{"compound": "AgTiF6", "space_group": "P-1", "method": "r2SCAN, by a search for non-collinear orders", "net moment μ_net with unconstrained spin directions [μB per formula unit]": 0.00}
{"compound": "Ba4Mo2ReO12", "space_group": "R-3m", "method": "r2SCAN+U, by a search for non-collinear orders", "net moment μ_net with unconstrained spin directions [μB per formula unit]": 0.00}
{"compound": "Rh2ScFe3O9", "space_group": "P63/mcm", "method": "r2SCAN+U, by a search for non-collinear orders", "net moment μ_net with unconstrained spin directions [μB per formula unit]": 0.00}
{"compound": "Ru4Mn3Er2B6", "space_group": "R-3m", "method": "r2SCAN, by a search for non-collinear orders", "remark": "4f moments left out", "net moment μ_net with unconstrained spin directions [μB per formula unit]": 3.70}
{"compound": "OsCu2SbO6", "space_group": "R-3", "method": "r2SCAN+U, by a search for non-collinear orders", "net moment μ_net with unconstrained spin directions [μB per formula unit]": 0.00}
{"compound": "Mo4TcO14", "space_group": "P3m1", "method": "r2SCAN+U, by a search for non-collinear orders", "net moment μ_net with unconstrained spin directions [μB per formula unit]": 0.00}
{"compound": "NaCuMnSe2", "space_group": "P3m1", "method": "r2SCAN, by a search for non-collinear orders", "net moment μ_net with unconstrained spin directions [μB per formula unit]": 0.00}
{"compound": "Re2Cu3O10", "space_group": "P-1", "method": "r2SCAN+U+rVV10, by a search for non-collinear orders", "net moment μ_net with unconstrained spin directions [μB per formula unit]": 0.00}
{"compound": "WFe2O6", "space_group": "Cc", "method": "r2SCAN+U, by a search for non-collinear orders", "net moment μ_net with unconstrained spin directions [μB per formula unit]": 0.00}
{"compound": "VGaIn2O6", "space_group": "P-6m2", "method": "r2SCAN, by a search for non-collinear orders", "net moment μ_net with unconstrained spin directions [μB per formula unit]": 2.00}
{"compound": "TlFeO2", "space_group": "P21", "method": "r2SCAN+rVV10, by a search for non-collinear orders", "net moment μ_net with unconstrained spin directions [μB per formula unit]": 0.00}
{"compound": "Fe9(OH)27·5H2O", "space_group": "P1", "method": "r2SCAN+U+rVV10, by a search for non-collinear orders", "net moment μ_net with unconstrained spin directions [μB per formula unit]": 1.15}
{"compound": "Mn3Na4SiO7", "space_group": "P3", "method": "r2SCAN+U, by a search for non-collinear orders", "net moment μ_net with unconstrained spin directions [μB per formula unit]": 0.00}
{"compound": "TiV2O4", "space_group": "Imma", "method": "r2SCAN+U, by a search for non-collinear orders", "net moment μ_net with unconstrained spin directions [μB per formula unit]": 0.00}
{"compound": "V4Nb2O9", "space_group": "Cc", "method": "r2SCAN, by a search for non-collinear orders", "net moment μ_net with unconstrained spin directions [μB per formula unit]": 1.43}
{"compound": "V2AcLi2O6", "space_group": "P4/mmm", "method": "r2SCAN, by a search for non-collinear orders", "net moment μ_net with unconstrained spin directions [μB per formula unit]": 0.00}
{"compound": "TcNiBi2O6", "space_group": "R3", "method": "r2SCAN+rVV10, by a search for non-collinear orders", "net moment μ_net with unconstrained spin directions [μB per formula unit]": 1.00}
{"compound": "TcTaLaO6", "space_group": "P1", "method": "r2SCAN, by a search for non-collinear orders", "net moment μ_net with unconstrained spin directions [μB per formula unit]": 0.00}
{"compound": "MnHfN2", "space_group": "I41/amd", "method": "r2SCAN, by a search for non-collinear orders", "net moment μ_net with unconstrained spin directions [μB per formula unit]": 4.51}
{"compound": "Mo3Mg2Na3O8", "space_group": "I213", "method": "r2SCAN+U, by a search for non-collinear orders", "net moment μ_net with unconstrained spin directions [μB per formula unit]": 0.00}
{"compound": "Fe7Bi5O18", "space_group": "C2", "method": "r2SCAN, by a search for non-collinear orders", "net moment μ_net with unconstrained spin directions [μB per formula unit]": 3.15}
{"compound": "Ru4TiZrCr2Sr2Ba4K2O24", "space_group": "C2/m", "method": "r2SCAN, by a search for non-collinear orders", "net moment μ_net with unconstrained spin directions [μB per formula unit]": 3.29}
{"compound": "MoFe2O6", "space_group": "C2", "method": "r2SCAN+U, by a search for non-collinear orders", "net moment μ_net with unconstrained spin directions [μB per formula unit]": 0.00}
{"compound": "NaFeI4", "space_group": "I-4", "method": "r2SCAN+U+rVV10, by a search for non-collinear orders", "net moment μ_net with unconstrained spin directions [μB per formula unit]": 0.00}
{"compound": "VTi2O5", "space_group": "C2/c", "method": "r2SCAN+U, by a search for non-collinear orders", "net moment μ_net with unconstrained spin directions [μB per formula unit]": 0.00}
{"compound": "TcZrO4", "space_group": "I41md", "method": "r2SCAN, by a search for non-collinear orders", "net moment μ_net with unconstrained spin directions [μB per formula unit]": 0.00}
{"compound": "Rh2FeCuO5", "space_group": "P63/mmc", "method": "r2SCAN+U, by a search for non-collinear orders", "net moment μ_net with unconstrained spin directions [μB per formula unit]": 0.00}
{"compound": "CdCu3O4", "space_group": "Pm-3n", "method": "r2SCAN+U, by a search for non-collinear orders", "net moment μ_net with unconstrained spin directions [μB per formula unit]": 0.00}
{"compound": "RhFeO3", "space_group": "R3m", "method": "r2SCAN+U, by a search for non-collinear orders", "net moment μ_net with unconstrained spin directions [μB per formula unit]": 0.00}
{"compound": "MnYO3", "space_group": "P63cm", "method": "r2SCAN, by a search for non-collinear orders", "net moment μ_net with unconstrained spin directions [μB per formula unit]": 0.00}
{"compound": "pyroxmangite (MnSiO3)", "space_group": "P-1", "method": "r2SCAN+U, by a search for non-collinear orders", "net moment μ_net with unconstrained spin directions [μB per formula unit]": 0.00}
{"compound": "WCrO4", "space_group": "I41md", "method": "r2SCAN+U, by a search for non-collinear orders", "net moment μ_net with unconstrained spin directions [μB per formula unit]": 4.00}